Task: estimate the ωB97X-D3(BJ) result for the gas-phase reaction CoCp(CO)2 + SiH(NH2)3 → CoH(CO)2 + Si(NH2)3(cyclo[CHCHCHCHCH]) (second reactant: a molecular model of a hydride on nitride; surface modeled: silicon nitride).
Answer: internuclear separation of the reacting Co–C bond in the first reactant 2.06 Å, MBO(Co–C) for the reacting bond in the first reactant 2.08, atomic charge of Co in the first reactant from Hirshfeld population analysis 0.00 e, d(Si–H) of the reacting bond in the second reactant 1.49 Å, second-reactant Mayer bond order for the Si–H bond that undergoes reaction 0.95 and Hirshfeld charge of the silicon atom in the second reactant 0.42 e

Q: What does r2SCAN give for F-43m SiGe containing 2.2×10²⁰ cm⁻³ of C_Si defects (0.926% of Si sites) (long-range-ordered alloy, regularly spaced neutral dopants, constrained to the pristine r2SCAN cell) (remark: not checked against measurements)?
A: The mean Δa/a0 (free cell) is -0.156 %, the solute lattice expansion coefficient (linear strain per solute number density) is -7.21 Å³ and the calculated strain-induced band-gap shift (dopant lattice strain only) is -0.007 eV.

Task: estimate the CCSD(T)//ωB97X-D3(BJ) result for the gas-phase dissociative electron attachment e⁻ + ZnEt(OH) → Zn(OH) + C2H5⁻ (remark: not checked against measurements).
Answer: 0 K thermochemical threshold energy 3.34 eV

Q: What does optB88-vdW//rev-vdW-DF2 give for the reaction (EtCp)* → cyclo[C(CHCH3)CHCHCHCH]* + H* on Rh(111) (remark: not checked against measurements)?
A: The reaction energy E_rxn, non-interacting separate adsorbates is -0.39 eV.

Q: What does PBEsol on rescaled r2SCAN geometries give for a free-standing 1.07 nm thick (100) film of copper (space group Fm-3m, No. 225) (thickness: 6 atomic layers, adsorbate: H (ordered, top side only), coverage: 7.8 atoms/nm²) (remark: this method missed its lab check on elements' work functions)?
A: The average work function of the top and bottom surfaces is 4.65 eV.

Task: estimate the HSE06 result for v_Si–S_Si in diamond cubic elemental silicon (space group Fd-3m, No. 227) (charge +1, spin 1/2, about Cs symmetry, nucleus: Si with 4 Si at 2.34 to 2.38 Å, 5.91 Å from the atom with the most spin, mean of 2 alike).
Answer: net unpaired spin inside the atomic Voronoi polyhedron 0.025 electrons, atomic s spin population ρs (PAW sphere) 0.002 electrons and spin-up minus spin-down p occupation in the atom's PAW sphere 0.010 electrons

Q: What does PBE0-D3(BJ)/SMD//B3LYP-D4 give for the cleavage of the Y–O bond of the yttrium silicate cluster model Y(OH)2(H2O)-OSi(OH)3 by HF2⁻ in water (3 extra explicit H2O, [etchant] = 1 M, incoming ligand coordinates to the metal first) (remark: this method missed its lab check; includes the metal's uptake of water; the metal may hold too few waters; forms with a further bridge, which can be much lower, were left out)?
A: The ΔG(separated reactants → reactant complex) at 25 °C is -59.4 kJ mol⁻¹, the ΔG‡(TS1) vs. separated reactants (Y–F formation, 25 °C) is -49.9 kJ mol⁻¹, the Gibbs free energy of the first intermediate (bond intact, new non-water ligand on the metal) relative to the separated reactants at 25 °C is -84.3 kJ mol⁻¹, the free energy of the second transition state (formation of the Y–F bond) relative to the isolated reactants at 25 °C is -64.3 kJ mol⁻¹, the relative Gibbs energy ΔG of INT2 (bond uncleaved, incoming non-water group bound to the metal, 25 °C, separated reactants as zero) is -99.4 kJ mol⁻¹ and the G_rel of the 3rd TS (2 H transfers, T = 25 °C, separated reactants as reference) is -86.4 kJ mol⁻¹.

Task: estimate the scalar-relativistic r2SCAN result for an isolated H⁰–F⁰ atom pair (spin-polarized (unrestricted), lowest state found).
Answer: N↑ − N↓ at 0.05 Å separation 0.00, N↑ − N↓ at 0.07 Å separation 0.00, N↑ − N↓ at 0.1 Å separation 0.00, N↑ − N↓ at 0.125 Å separation 0.00, N↑ − N↓ at 0.15 Å separation 0.00 and N↑ − N↓ at 0.2 Å separation 0.00

Q: What does a mean-field microkinetic model on rev-vdW-DF2 (worse than guessing on published processes) give for thermal ALD of PtSi on Si-terminated PtSi(011) (axes b < a < c) from PtF6, then SiH4 (doses: 10 Pa for 2 s then 100 Pa for 10 s, with 5 s purges) (remark: this model missed its lab check; some by-products' volatility is assumed; saturation is unsure, as dense layers rebuild the surface; rests on which adsorbates are assumed to crowd each other; by-products leave only because the model's crowding weakens their binding; a dose's limit may be the assumed depth at some temperatures)?
A: The T_low of the atomic layer deposition window, scanned from 50 to 400 °C is 175 °C and the T_max of the ALD window (temperature scan from 50 to 400 °C) is 400 °C.

Task: estimate the rev-vdW-DF2//PBE0-D3(BJ) result for the gas-phase reaction Zr(CH3)2Cp2 → Zr(CH3)Cp2 + CH3 (remark: not checked against measurements).
Answer: heat of reaction, ΔH, at 298 K 261.2 kJ mol⁻¹

Task: estimate the r2SCAN result for a Ga dangling bond (backed by three N) near the interface of SiO2 on the polar faces of Al0.25Ga0.75N (0.6 Å into the Al0.25Ga0.75N from interface 1, the metal face, (0001), of Al0.25Ga0.75N against SiO2, total charge +1, reaction: Ga-H + H on an anion → bare Ga + H2) (remark: one path at one site in one model; the reactants have a lower arrangement; not checked against measurements).
Answer: initial-state energy relative to an isolated neutral dangling bond, gas-phase H2 and a hole at the valence-band maximum of Al0.25Ga0.75N -2.36 eV

Q: What does LAK give for interstitial N in a stack of a-Al2O3 between W(110) electrodes, O-enriched by 6.2 per nm² (1.3 angstrom from the electrode's outer atomic plane at interface no. 1, 8.8×10¹³ per square centimetre) (remark: one site in one model; the defect moves or rebonds away from this site; includes a wider rearrangement of the stack; not checked against measurements)?
A: The formation energy at the metal gate Fermi level, chemical potential from N2 molecules is -1.66 eV.